Computed values

sodium aurate (NaAuO2) (No. 63), (100)-oriented surface, 9.0 Å thick film; HISS (remark: doubtful: it includes the strain energy of another functional's geometry); surface energy γ 0.2 J m-2
(100)-oriented Al4Ge2La2Rh surface (No. 139), 6.4 Å thick film; DFT (PBEsol); surface energy γ 1.3 J m-2
(110)-oriented GePrSi surface (No. 74), 4.3 Å thick film; DFT (PBEsol) (remark: doubtful); surface energy γ 1.0 J m-2
(110)-oriented SnTi3 surface (No. 63), 10.0 Å thick film; r2SCAN+D3(BJ)+SOC (remark: doubtful: it includes the strain energy of another functional's geometry); surface energy γ 2.0 J m-2
(100)-oriented SSe5Sn5 surface (No. 12), 6.1 Å thick film; HSE06 hybrid DFT (remark: doubtful: it includes the strain energy of another functional's geometry); surface energy γ 0.5 J m-2
Sc3Ir2Zn (P4/mmm), (101) surface, 6.1 Å film; HSE06 hybrid DFT (remark: doubtful: it includes the strain energy of another functional's geometry); surface energy γ 2.1 J m-2
(100)-oriented Br3INa surface (No. 2), 11.1 Å thick film; HSE06 hybrid DFT (remark: doubtful: it includes the strain energy of another functional's geometry); surface energy γ 0.1 J m-2
(010)-oriented monoclinic terbium niobate surface, 5.5 Å thick film; DFT (PBEsol); surface energy γ 1.3 J m-2
(10-10)-oriented Ca2MgRh3 surface (No. 194), 9.5 Å thick film; HSE06 hybrid DFT (remark: doubtful: it includes the strain energy of another functional's geometry); surface energy γ 1.2 J m-2
Pd8ZnIn2 (C2/m), (110) surface, 11.7 Å film; r2SCAN meta-GGA; surface energy γ 1.6 J m-2
(11-20)-oriented CNb2Sb surface (No. 166), 9.8 Å thick film; HSE06 hybrid DFT (remark: doubtful: it includes the strain energy of another functional's geometry); surface energy γ 2.0 J m-2
(110)-oriented Ge2NbRu3 surface (No. 123), 6.3 Å thick film; HSE06 hybrid DFT (remark: doubtful: it includes the strain energy of another functional's geometry); surface energy γ 1.7 J m-2
Y3Sc2InN6 (Cmmm), (010) surface, 21.3 Å film; DFT (PBEsol); surface energy γ 1.1 J m-2
(10-10)-oriented IrPd2Te6 surface (No. 162), 12.3 Å thick film; HISS (remark: doubtful: it includes the strain energy of another functional's geometry); surface energy γ 0.6 J m-2
(001)-oriented BiCaClO2 surface (No. 11), 14.9 Å thick film; r2SCAN meta-GGA; surface energy γ 0.7 J m-2
(110)-oriented cubic barium calcium tungstate surface, 5.9 Å thick film; r2SCAN meta-GGA; surface energy γ 1.0 J m-2
(11-20)-oriented KPZn surface (No. 187), 8.1 Å thick film; DFT (PBEsol); surface energy γ 0.6 J m-2
(100)-oriented BiLaO2Te surface (No. 107), 6.1 Å thick film; r2SCAN meta-GGA; surface energy γ 0.9 J m-2
Cu2GeSe3 (Cmc21), (110) surface, 11.7 Å film; HSE06 hybrid DFT; surface energy γ 0.3 J m-2
(10-10)-oriented Cd2HgO3 surface (No. 166), 4.9 Å thick film; r2SCAN+D4; surface energy γ 1.4 J m-2
(100)-oriented In3Mg2Pd2 surface (No. 12), 9.1 Å thick film; optB88-vdW (remark: doubtful: it includes the strain energy of another functional's geometry); surface energy γ 1.0 J m-2
(110)-oriented Pb3S2Se2Sn surface (No. 123), 6.0 Å thick film; r2SCAN meta-GGA; surface energy γ 0.1 J m-2
(010)-oriented Fe2GaMn surface (No. 71), 4.0 Å thick film; PBEsol+SOC; surface energy γ 2.3 J m-2
(100)-oriented C4TaV5 surface (No. 12), 12.3 Å thick film; WC (remark: doubtful: it includes the strain energy of another functional's geometry); surface energy γ 2.7 J m-2